First-principles data

Y3Hg5 (#189) | r2SCAN+rVV10 | crystallographic density D_x 10.75 g/cm3 | energy relative to competing phases 45 meV per atom | cohesive energy 2.60 eV atom⁻¹ | total density of states (TDOS) at E_F 0.62 per eV per atom
Ni3Pd3Si2P (#189) | DFT-r2SCAN | atomic volume 12.4 Å3/atom
ZrGe (zirconium monogermanide) (#225) | r2SCAN+rVV10 | isochoric thermal pressure coefficient γ_V at 300 K from r²SCAN 2.63 MPa/K
Bi2TeSeS (R3m) | DFT-HSE06 | computed minimum direct band gap 1.13 eV
chalcopyrite silver indium telluride | r2SCAN+rVV10 | conduction-band density of states effective mass 0.07 m₀ | smallest principal value of the conduction-band effective mass tensor 0.07 m₀ | electron effective mass in the heaviest direction 0.08 m₀ | splitting between the lowest and next conduction bands at the conduction band minimum 1.60 eV | m*_DOS,h 0.58 m₀ | lowest hole effective mass in any crystal direction 0.39 m₀
Sc4Zr4Pt7Cu (#215), wavelength: 633, thickness: 10 | DFT-PBEsol | b* value 35 | metric chroma (C*) 35 | flat-surface solar absorptance 38 % | daylight transmittance at a film thickness of 10 nm 48 % | width of the spectral range with hyperbolic behavior 0.00 eV | reflectance contrast between polarisations at 633 nm 0 points
Ni3GaC (#221) | DFT-r2SCAN | flat-surface solar absorptance 51 % | plasmonic quality factor −ε_1/ε_2 at 532 nm 0.00 | reflectivity at 532 nm 37 % | daylight transmittance at a film thickness of 10 nm 42 % | reflectance contrast between polarisations at 532 nm 0 points
TlGe3AsSe5 (P1) | r2SCAN+rVV10 | crystallographic density D_x 5.55 g/cm3 | energy relative to competing phases 44 meV per atom | cohesive energy 3.38 eV atom⁻¹
α-GeTe (R3m), start: r²SCAN | G0W0@r2SCAN | minimum direct G0W0 band gap (r2SCAN starting point) 1.01 eV | G₀W₀/r²SCAN gap difference E_g(direct) − E_g(fundamental) 0.25 eV
CaCdZn4 (#187) | DFT-r2SCAN | computed band gap E_g 0.00 eV
YGaAl (#187) | DFT (LDA) | crystallographic density D_x 5.31 g/cm3 | total density of states (TDOS) at E_F 0.37 per eV per atom
CaAuAs (#216), temperature: 300, doping: 20 | a relaxation time of 10 fs in r2SCAN with spin-orbit coupling | peak thermoelectric power factor (PF) for electrons at 300 K with a constant relaxation time of 10 fs 16.5 μW/(cm K²)
Bi2O2S (bismuth oxysulfide) (#139) | r2SCAN, of the electrons alone, at long wavelengths | n_max − n_min 0.306 | refractive index 3.121
ZrP2O6 (#148) | DFT-r2SCAN | crystallographic density D_x 3.00 g/cm3 | energy relative to competing phases 23 meV per atom
WOI3 (#71) | DFT-r2SCAN | ε(0) 17.4
KH2Cl3 (#44) | r2SCAN+rVV10 | atomic volume 22.2 Å3/atom
garnet-type calcium scandium germanate | DFT-r2SCAN (remark: without LO-TO splitting) | top zone-centre optical mode 826 cm⁻¹
alpha-TiO (C2/m) | DFT-r2SCAN (remark: the magnetic order is undecided) | net spin moment 0.00 μB/atom
NaBi2InO6 (#143) | DFT-r2SCAN | net spin moment 0.00 μB/atom
Nb12Ge3Sb (#202) | phonons alone in r2SCAN, at 300 K | r2SCAN electron mean free path at 300 K 0.8 nm
NaScSe2 (R-3m) | HSE06+D3 | atomic volume 21.6 Å3/atom
α-zirconium nitride chloride | DFT-r2SCAN | smallest vertical gap to the next band up among states near the conduction band edge 1.06 eV | minimum VB1–VB2 splitting over states near the VBM 0.95 eV | magnitude of the exchange splitting of the conduction band edge 0.00 eV | magnitude of the exchange splitting of the valence band edge 0.00 eV | r²SCAN mean in-plane hole mass 0.49 m₀
Li4NH (R-3m) | DFT-r2SCAN | crystallographic density D_x 1.13 g/cm3
delafossite LuAgO2 | DFT-HSE06 | ΔH_f -2.34 eV atom⁻¹
NaMgCl3 (#148) | DFT-PBEsol (remark: without LO-TO splitting) | top zone-centre optical mode 310 cm⁻¹
Sr2Pt (#225) | DFT-PBEsol | net spin moment 0.00 μB/atom
ordered NbSI0.5Br0.5 (#44) | r2SCAN+rVV10 | atomic volume 23.9 Å3/atom
CaPd3Si2 (#191), wavelength: 633, thickness: 10 | PBEsol, for the best-conducting or the mean polarisation | energy of the lowest-lying plasmon mode for the most conducting or the mean polarization 17.10 eV
TiGe2O6 (#5) | DFT-r2SCAN | net spin moment 0.00 μB/atom
AlTeI (#14) | DFT-HSE06 | computed band gap E_g 3.14 eV
Zn4TeCl6 (#216) | DFT-HSE06 | computed band gap E_g 4.58 eV
BaHfCl6 (#148) | DFT-HSE06 | computed band gap E_g 5.47 eV